Calculated properties

## V$_{6}$P$_{2}$N (C2/m)
DFT (r2SCAN) results
elastic constant (C46): -3.1 GPa

## Nd$_{2}$(HPO$_{3}$)$_{3}$·H$_{2}$O (P2$_{1}$/c)
DFT (r2SCAN) results
elastic constant (C11): 97.1 GPa
elastic constant (C12): 32.5 GPa
elastic constant (C13): 39.1 GPa
elastic constant (C22): 66.7 GPa
elastic constant (C23): 45.0 GPa
elastic constant (C33): 129 GPa